DFT results

rev-vdW-DF2 predicts that rhombohedral LaSr2N2 (R-3m) has a mass per unit volume of 4.63 g/cm³, a formation energy with respect to competing phases of 11 meV atom⁻¹ and an electronic DOS g(EF) of 0.20 per eV per atom.